DFT results

At the DFT-r2SCAN level, Cl solute at the Σ9(114)[1$\bar{1}$0] STGB in fcc Ir (on the Ir site under the strongest compression, 1 solute/1.25 nm²) (remark: this method missed its lab check) shows a solute binding energy relative to a substitutional site in bulk Ir, negative if bound of -0.45 eV.